Simulation summary

Calculations on Sc at the La position (Sc$_{La}$) in hexagonal lanthanum sesquioxide in P$\bar{3}$m1, #164 (charge -1, spin 1/2, about Cs symmetry, nucleus: La with 7 O at 2.39 to 2.84 Å, 3.75 Å from the atom with the most spin, mean of 2 alike) with HSE06 (remark: hardly checked against measurements for such a metal; the cell is far too small for this state; the orbital term is left out, and may be large; the isotropic part lacks core polarization) yield an A$_{iso}$(¹³⁹La) of 0.37 MHz and a lanthanum-139 axial hyperfine parameter b (with A∥ = a + 2b) of 6.07 MHz.